| compound | space group | system | theory | remark | surface energy [J/m2] |
|---|---|---|---|---|---|
| HfCu$_{2}$Si$_{2}$ | I4/mmm, #139 | (1 0 0) surface plane, 7.4-Å-thick slab | HSE06 | doubtful: it includes the strain energy of another functional's geometry | 1.89 |